First-principles data

Q: What does r2SCAN+rVV10 give for Rh2ZrTe3 [P21/m]?
A: The DOS at EF with SOC is 0.69 per eV per atom.

Task: estimate the r2SCAN meta-GGA result for MnPdAu₂ [P4/mmm, no. 123].
Answer: DOS at EF with SOC 0.22 per eV per atom

Task: estimate the r2SCAN meta-GGA result for YHfCu₆ [Pmm2, no. 25].
Answer: DOS at EF with SOC 0.51 per eV per atom and cohesive energy including spin-orbit coupling 4.32 eV atom⁻¹

Q: What does r2SCAN meta-GGA give for Ta₁₄NbW [Cmmm, no. 65]?
A: The DOS at EF with SOC is 1.16 per eV per atom and the cohesive energy including spin-orbit coupling is 7.46 eV atom⁻¹.

Task: estimate the r2SCAN meta-GGA result for ScPd12Sn3 [P4/mmm].
Answer: DOS at EF with SOC 0.18 per eV per atom

Q: What does r2SCAN meta-GGA give for Cu2AuAl [P4/mmm]?
A: The DOS at EF with SOC is 0.29 per eV per atom.

Task: estimate the r2SCAN meta-GGA result for La6Ni3Sn14 [Pmm2].
Answer: DOS at EF with SOC 0.38 per eV per atom

Q: What does r2SCAN+rVV10 give for Ca₈Sb₅S [I4̄, no. 82]?
A: The DOS at EF with SOC is 0.40 per eV per atom.

Task: estimate the r2SCAN meta-GGA result for Sc₅Pd₄Sn [P4/mmm, no. 123].
Answer: DOS at EF with SOC 0.64 per eV per atom

Task: estimate the r2SCAN meta-GGA result for TaCoB [P21/m].
Answer: DOS at EF with SOC 0.37 per eV per atom and cohesive energy including spin-orbit coupling 6.71 eV atom⁻¹

Task: estimate the r2SCAN meta-GGA result for Np5Ge4 [P63/mcm].
Answer: DOS at EF with SOC 0.99 per eV per atom

Q: What does r2SCAN meta-GGA give for Sr₆Au₅ [Immm, no. 71]?
A: The DOS at EF with SOC is 0.71 per eV per atom.

Q: What does r2SCAN+rVV10 give for LaYBi [P4/nmm, no. 129]?
A: The DOS at EF with SOC is 0.74 per eV per atom.

Q: What does r2SCAN meta-GGA give for Rh₂PtCu [I4̄m2, no. 119]?
A: The DOS at EF with SOC is 0.74 per eV per atom and the cohesive energy including spin-orbit coupling is 4.94 eV atom⁻¹.

Q: What does r2SCAN meta-GGA give for Hf2IrGa3 [Cm]?
A: The DOS at EF with SOC is 0.46 per eV per atom.

Q: What does r2SCAN meta-GGA give for Mn2RhIr9 [P4/mmm]?
A: The DOS at EF with SOC is 0.88 per eV per atom and the cohesive energy including spin-orbit coupling is 5.93 eV atom⁻¹.

Q: What does r2SCAN meta-GGA give for Ti₃WC₄ [I4/mmm, no. 139]?
A: The DOS at EF with SOC is 0.27 per eV per atom and the cohesive energy including spin-orbit coupling is 7.28 eV atom⁻¹.

Q: What does r2SCAN meta-GGA give for BaLaPt₁₀ [Pmmm, no. 47]?
A: The DOS at EF with SOC is 0.65 per eV per atom.

Q: What does r2SCAN meta-GGA give for RbIrCdIn₂ [P4/mmm, no. 123]?
A: The DOS at EF with SOC is 0.17 per eV per atom.

Q: What does r2SCAN+rVV10 give for Sr₂RhSb₂ [C2/m, no. 12]?
A: The DOS at EF with SOC is 0.62 per eV per atom.

Task: estimate the r2SCAN meta-GGA result for Sr₃Ag₃Au [C2/m, no. 12].
Answer: DOS at EF with SOC 0.53 per eV per atom

Task: estimate the r2SCAN meta-GGA result for Hf₂IrCu [Fm3̄m, no. 225].
Answer: DOS at EF with SOC 0.65 per eV per atom and cohesive energy including spin-orbit coupling 6.19 eV atom⁻¹

Task: estimate the r2SCAN meta-GGA result for ScMgZnSn [Pmmm, no. 47].
Answer: DOS at EF with SOC 0.31 per eV per atom

Q: What does r2SCAN meta-GGA give for ScAgSb₂ [P4/nmm, no. 129]?
A: The DOS at EF with SOC is 0.27 per eV per atom.